Simulation summary

We ran ωB97M-V/SMD//B3LYP-D4 with 12 explicit outer waters on the reaction of [YF₃(H₂O)₄] with H₂O in water to give [YF₃(OH)(H₂O)₄]⁻ and H⁺ (remark: this method missed its lab check; the method's mean absolute error on like measurements is 1.6 log units) and found that its −log Ka at 25 °C is 10.7 and its ΔrG° at 25 °C is 60.9 kJ/mol.

We ran r²SCAN-D4/SMD//B3LYP-D4 with no outer waters and a literature proton hydration energy on the dissociation of aqueous [V(H₂O)₆]²⁺ into [V(OH)(H₂O)₅]⁺ and H⁺ (remark: the same calculation in ωB97M-V/SMD missed its lab check; the method's mean absolute error on like measurements is 4.0 log units) and found that its −log Ka at 25 °C is 11.1.

When the acid dissociation [WO₂(OH)(H₂O)₃]⁺ ⇌ [WO₂(OH)₂(H₂O)₂] + H⁺ in water is calculated with r²SCAN-D4/SMD//B3LYP-D4 with no outer waters and a literature proton hydration energy (remark: the same calculation in ωB97M-V/SMD missed its lab check; the method's mean absolute error on like measurements is 4.0 log units), the −log Ka at 25 °C is -6.0.

We ran ωB97M-V/SMD//B3LYP-D4 with 12 explicit outer waters on the dissociation of aqueous [Zn(H₂O)₆]²⁺ into [Zn(OH)(H₂O)₅]⁺ and H⁺ (remark: this method missed its lab check; the method's mean absolute error on like measurements is 1.6 log units) and found that its −log Ka at 25 °C is 7.4 and its ΔrG° at 25 °C is 42.0 kJ/mol.

When the aqueous equilibrium [Cu(C2H8N2)(H2O)]⁺ ⇌ [Cu(C2H8N2)(OH)] + H⁺ (ligand, in any protonation state: ethylenediamine) is calculated with LC-ωPBE-D3(BJ)/SMD//B3LYP-D4 with no outer waters and a literature proton hydration energy (remark: the same calculation in ωB97M-V/SMD missed its lab check; the method's mean absolute error on like measurements is 4.1 log units), the −log Ka at 25 °C is 13.2.

We ran ωB97M-V/SMD//B3LYP-D4 with 12 explicit outer waters on [Mn(OH)₂(H₂O)₄] = [Mn(OH)₃(H₂O)₂]⁻ + H₂O + H⁺ in water (remark: this method missed its lab check; the method's mean absolute error on like measurements is 1.6 log units) and found that its −log Ka at 25 °C is 12.9 and its ΔrG° at 25 °C is 73.4 kJ/mol.

We ran PBE0-D3(BJ)/SMD//B3LYP-D4 with 12 explicit outer waters on the ionization of aqueous C₅H₁₁NO₂S to C₅H₁₀NO₂S⁻ and H⁺ (ligand, in any protonation state: L-methioninate) (remark: the method's mean absolute error on like measurements is 1.6 log units) and found that its −log Ka at 25 °C is 8.7.

When the acid dissociation [MoO₂(C₃H₂O₄)(OH)(H₂O)]⁻ ⇌ [MoO₃(C₃H₂O₄)(H₂O)]²⁻ + H⁺ in aqueous solution (ligand, in any protonation state: malonate) is calculated with LC-ωPBE-D3(BJ)/SMD//B3LYP-D4 with no outer waters and a literature proton hydration energy (remark: the same calculation in ωB97M-V/SMD missed its lab check; the method's mean absolute error on like measurements is 4.1 log units), the −log Ka at 25 °C is 8.2.